formula & case & method & remark & initial-state Zn 1s core-level binding energy shift relative to the Zn average in the defect-free film [eV] & initial-state Zn 1s core-level shift (CLS) from the same atom's binding energy in the pristine structure [eV] \\
\hline
amorphous Ga-Zn oxide (Ga:Zn = 2:1) & Zn atom (bonded to 4 O; 3.32 Å from the defect) at an O vacancy holding one H (charge -1; as H on metal; the missing O was bonded to 3 Ga; nearest metals Ga at 1.8 Å, Ga at 2.4 Å, Ga at 2.5 Å, Ga at 2.6 Å and Zn at 3.0 Å) & r2SCAN meta-GGA & not checked against measurements; a learned potential made the glass; metals trap two of the electrons, and in HSE06 such forms are almost never as stable as charge +1; without the cell's charged background, about 0.2 eV higher per unit of positive charge; with the core hole its sign may differ & 0.28 & -0.18 \\
a-InGaZnO4 & Zn atom (bonded to 4 O; 3.28 Å from the defect) at interstitial H (charge -1; as H on metal; nearest metals In at 1.9 Å, In at 2.0 Å, Zn at 3.3 Å, Zn at 3.3 Å and Ga at 3.3 Å) & r2SCAN meta-GGA & not checked against measurements; a learned potential made the glass; usually not the lowest form at this charge; without the cell's charged background, about 0.2 eV higher per unit of positive charge; with the core hole its sign may differ & -0.27 & -0.17 \\
amorphous In-Zn-O with In:Zn = 1:5 & Zn atom (bonded to 5 O; to 4 O without the defect; 3.23 Å from the defect) at an O vacancy (charge +2; the missing O was bonded to 3 In; nearest metals In at 2.1 Å, In at 2.3 Å, In at 2.9 Å, Zn at 2.9 Å and Zn at 3.1 Å) & r2SCAN meta-GGA & not checked against measurements; a learned potential made the glass; includes a lasting rearrangement of the glass; without the cell's charged background, about 0.2 eV higher per unit of positive charge; with the core hole its sign may differ & -0.27 & -0.38 \\
amorphous InGaZnO_x (In/Ga/Zn molar ratio 4/2/3) & Zn atom (neighbours O at 1.94, 2.06 and 2.08 Å; H at 1.63 Å; nearest metal In at 3.13 Å; 1.63 Å from the defect) at interstitial H (charge -1; as H on metal; nearest metals Zn at 1.6 Å, In at 1.9 Å, In at 2.4 Å, In at 3.1 Å and In at 3.2 Å) & r2SCAN meta-GGA & not checked against measurements; a learned potential made the glass; usually not the lowest form at this charge; includes a lasting rearrangement of the glass; without the cell's charged background, about 0.2 eV higher per unit of positive charge; with the core hole its sign may differ & 0.45 & 0.56 \\
amorphous In-Zn-O with In:Zn = 1:3 & Zn atom (bonded to 4 O; 3.32 Å from the defect) at an O vacancy (charge +2; the missing O was bonded to 1 In and 4 Zn; nearest metals Zn at 2.0 Å, Zn at 2.0 Å, In at 2.3 Å, Zn at 2.8 Å and Zn at 2.9 Å) & r2SCAN meta-GGA & not checked against measurements; a learned potential made the glass; without the cell's charged background, about 0.2 eV higher per unit of positive charge; with the core hole its sign may differ & -0.20 & -0.01 \\
amorphous Ga-Zn-O with Ga:Zn = 1:2 & Zn atom (bonded to 4 O; 2.63 Å from the defect) at an O vacancy holding two H (charge 0; as two H on metals; the missing O was bonded to 1 Ga and 3 Zn; nearest metals Zn at 1.6 Å, Ga at 1.9 Å, Zn at 1.9 Å, Zn at 3.0 Å and Zn at 3.2 Å) & r2SCAN meta-GGA & not checked against measurements; a learned potential made the glass; with the core hole its sign may differ & -0.14 & -0.10 \\
amorphous In-Zn oxide (In:Zn = 1:2) & Zn atom (bonded to 4 O; 3.88 Å from the defect) at an O vacancy (charge +2; the missing O was bonded to 3 In and 2 Zn; nearest metals Zn at 2.2 Å, In at 2.4 Å, In at 2.4 Å, Zn at 2.4 Å and In at 2.6 Å) & r2SCAN meta-GGA & not checked against measurements; a learned potential made the glass; without the cell's charged background, about 0.2 eV higher per unit of positive charge; with the core hole its sign may differ & 0.59 & 0.07 \\
amorphous Ga-Zn-O with Ga:Zn = 1:5 & Zn atom (bonded to 4 O; 2.22 Å from the defect) at an O vacancy (charge +2; the missing O was bonded to 1 Ga and 3 Zn; nearest metals Zn at 2.1 Å, Zn at 2.2 Å, Zn at 2.3 Å, Ga at 2.4 Å and Zn at 3.5 Å) & r2SCAN meta-GGA & not checked against measurements; a learned potential made the glass; includes a lasting rearrangement of the glass; without the cell's charged background, about 0.2 eV higher per unit of positive charge; with the core hole its sign may differ & -0.02 & 0.57 \\
amorphous Ga-Zn-O with Ga:Zn = 1:1 & Zn atom (bonded to 4 O; 2.65 Å from the defect) at an O vacancy holding one H (charge +1; as H on metal; the missing O was bonded to 1 Ga and 3 Zn; nearest metals Zn at 1.7 Å, Zn at 1.8 Å, Zn at 2.6 Å, Ga at 3.2 Å and Ga at 3.2 Å) & r2SCAN meta-GGA & not checked against measurements; a learned potential made the glass; includes a lasting rearrangement of the glass; without the cell's charged background, about 0.2 eV higher per unit of positive charge; with the core hole its sign may differ & 1.21 & 0.83 \\
amorphous InGaZnO_x (In/Ga/Zn molar ratio 2/1/2) & Zn atom (neighbours O at 1.97, 1.97, 1.98 and 2.16 Å; nearest metal Ga at 2.69 Å; 2.2 Å from the defect) at an O vacancy (charge +2; the missing O was bonded to 1 Ga and 3 Zn; nearest metals Ga at 1.8 Å, Zn at 2.0 Å, Zn at 2.2 Å, Zn at 2.7 Å and In at 3.6 Å) & r2SCAN meta-GGA & not checked against measurements; a learned potential made the glass; without the cell's charged background, about 0.2 eV higher per unit of positive charge; with the core hole its sign may differ & 0.58 & 0.57 \\
amorphous InGaZnO_x (In/Ga/Zn molar ratio 5/1/3) & Zn atom (bonded to 5 O; 3.35 Å from the defect) at interstitial H (charge -1; as H on metal; nearest metals In at 1.8 Å, In at 2.1 Å, Zn at 2.3 Å, In at 3.2 Å and In at 3.3 Å) & r2SCAN meta-GGA & not checked against measurements; a learned potential made the glass; usually not the lowest form at this charge; includes a lasting rearrangement of the glass; without the cell's charged background, about 0.2 eV higher per unit of positive charge; with the core hole its sign may differ & -0.23 & -0.11 \\
amorphous InGaZnO_x (In/Ga/Zn molar ratio 1/1/4) & Zn atom (bonded to 4 O; 2.64 Å from the defect) at an O vacancy holding two H (charge +2; as one H on metal and a hydroxyl; the missing O was bonded to 4 Zn; nearest metals Zn at 2.0 Å, Zn at 2.3 Å, Zn at 2.3 Å, Zn at 2.3 Å and Zn at 3.5 Å) & r2SCAN meta-GGA & not checked against measurements; a learned potential made the glass; without the cell's charged background, about 0.2 eV higher per unit of positive charge; with the core hole its sign may differ & -0.27 & -0.03 \\
amorphous In-Ga-Zn oxide (In:Ga:Zn = 3:1:2) & Zn atom (bonded to 4 O; 2.70 Å from the defect) at interstitial H (charge -1; as a hydroxyl; nearest metals In at 2.4 Å, In at 2.5 Å, Ga at 2.6 Å, Zn at 2.7 Å and Zn at 2.8 Å) & r2SCAN meta-GGA & not checked against measurements; a learned potential made the glass; metals trap two of the electrons, and in HSE06 such forms are almost never as stable as charge +1; without the cell's charged background, about 0.2 eV higher per unit of positive charge; with the core hole its sign may differ & -0.04 & 0.65 \\
amorphous InGaZnO_x (In/Ga/Zn molar ratio 1/1/2) & Zn atom (neighbours O at 1.87, 1.89 and 1.90 Å; nearest metal Zn at 2.70 Å; 2.41 Å from the defect) at an O vacancy (charge +2; the missing O was bonded to 1 In, 1 Ga and 2 Zn; nearest metals Zn at 2.4 Å, In at 2.4 Å, Zn at 2.6 Å, Ga at 2.8 Å and Ga at 3.6 Å) & r2SCAN meta-GGA & not checked against measurements; a learned potential made the glass; includes a lasting rearrangement of the glass; without the cell's charged background, about 0.2 eV higher per unit of positive charge; with the core hole its sign may differ & 1.16 & 1.20 \\